First-principles data

According to r2SCAN meta-GGA, LaPtAl3 (I4mm) has a bulk modulus B_0 of 98 GPa.

At the Meep, on r2SCAN with the gap of HSE06 level, BiIr2SbSe2 (P21) shows a wire-grid extinction ratio (ER) at λ = 365 nm of 56.5 dB and a TM transmittance of the wire-grid polarizer at 365 nm of 59 %.

According to HSE06 hybrid DFT, GaRbS2 (No. 15) has a calculated E_g^dir of 3.75 eV.

At the r2SCANh level, Bi2Ti3O9 (C2/c) shows a total magnetic moment per atom of 0.0 μ_B/atom.